Computed values

With DFT-r2SCAN, we obtain for Al diffusion along the Σ17 (410)[001] symmetric tilt grain boundary in fcc Cu (remark: this method missed its lab check) an activation energy including any defect formation (along [001]) of 0.73 eV.